First-principles data

AgGaSTe in Cc by HISS => calculated Eg^dir 1.992 eV
MgZn2S3 in I-4m2, (100) surface, 3.8 Å film by DFT (PBEsol) => calculated Eg^dir 2.957 eV
AsSBr in P21/m, nanosheet, layer number N = 1 by HISS => calculated Eg^dir 2.611 eV
Mg2CdS2Se in Cmc21 by hybrid DFT (HSE06) => calculated Eg^dir 3.382 eV